{"formula": "tetragonal CdCoSe2", "sg": "P-4m2", "xc": "r²SCAN+rVV10", "remark": "not the ground state", "hole effective mass (harmonic mean over directions) [m0]": 0.377, "arithmetic mean of the Voigt and Reuss shear moduli [GPa]": 13.11, "aggregate Young's modulus Y (VRH) [GPa]": 33.89, "C11 [GPa]": 64.06, "C12 [GPa]": 32.59, "C13 [GPa]": 22.97}
{"formula": "C8H26Al2N4", "sg": "P-1", "case": "at 4.5 GPa", "xc": "HSE06+D3", "lattice constant a [Å]": 5.627, "lattice parameter b [Å]": 6.345, "lattice constant c [Å]": 8.103, "mass per unit volume [g/cm^3]": 1.441, "average nearest-neighbor distance [Å]": 1.174, "minimum first-shell distance around H [Å]": 1.087}
{"formula": "ZrW2HfC4", "sg": "C2/m", "xc": "DFT-PBEsol", "E_form [eV/atom]": -0.51}
{"formula": "orthorhombic Ni3GeSe4", "sg": "Amm2", "xc": "DFT-HSE06", "remark": "doubtful: it includes the strain energy of another functional's geometry", "ΔE relative to the I-42m configuration [meV atom⁻¹]": 26.20}
{"formula": "hexagonal Nb2Ir3Co3", "sg": "P-6m2", "xc": "DFT-r2SCAN", "mass per unit volume [g/cm^3]": 14.14, "average nearest-neighbor distance [Å]": 2.653, "lattice constant a [Å]": 5.432, "lattice constant c [Å]": 4.317, "average distance from the Nb site to its 12 nearest neighbors [Å]": 2.705}
{"formula": "orthorhombic RuCoNiCu2Al5", "sg": "Amm2", "xc": "DFT-r2SCAN", "electronic DOS in a window of about ±0.2 eV centered on the Fermi energy [states/eV per atom]": 0.263, "spin polarisation in the vicinity of the Fermi level [%]": 8.88, "maximum local spin moment [μB]": 0.763}
{"formula": "tetragonal Y6Ir4AgAu", "sg": "I4/mmm", "xc": "GAM", "electronic DOS in a window of about ±0.4 eV centered on the Fermi energy [states/eV per atom]": 0.650}
{"formula": "Cu3AsSe4", "sg": "P-43m", "case": "-1% uniaxial strain along [001]", "xc": "PET-OMat-S (machine-learned potential)", "strain energy per atom [meV atom⁻¹]": 0.225, "uniaxial stress σ (positive in tension) [GPa]": -0.323}
{"formula": "rhombohedral InAlO3", "sg": "R3c", "case": "under biaxial strain of -2% in the (10-10) plane", "xc": "DFT-r2SCAN", "remark": "without LO-TO splitting", "top zone-centre optical mode [1/cm]": 728}
{"formula": "fcc Ga", "xc": "WC", "electronic DOS in a window of about ±0.2 eV centered on the Fermi energy [states/eV per atom]": 0.399, "mean carrier speed at the Fermi energy [10⁵ m/s]": 15.86, "E − E(Pa-3) [meV atom⁻¹]": -27.33}
{"formula": "orthorhombic PdSiTe", "sg": "Pca21", "xc": "SOGGA", "theoretical band gap [eV]": 0.00}
{"formula": "orthorhombic Zr3Ta5N8", "sg": "Amm2", "case": "lattice parameters set to Ta5Nb3N8 values", "xc": "DFT-PBEsol", "electronic DOS in a window of about ±0.4 eV centered on the Fermi energy [states/eV per atom]": 0.312, "arithmetic mean of the Voigt and Reuss shear moduli [GPa]": 215.2, "aggregate Young's modulus Y (VRH) [GPa]": 543.5, "Voigt-Reuss-Hill Poisson ratio ν_VRH": 0.263, "speed of sound (longitudinal, polycrystalline) [km s⁻¹]": 7.217, "shear sound speed (polycrystalline) [km s⁻¹]": 4.095}